Q: What does r²SCAN shifted to the HSE06 gap give for MgZn3W4O16 in P2?
A: The n(0) is 2.19, the ε_∞ is 4.79, the n at 589 nm is 2.25, the birefringence Δn at long wavelengths is 0.127, the optical birefringence at 589 nm is 0.141 and the Abbe coefficient is 26.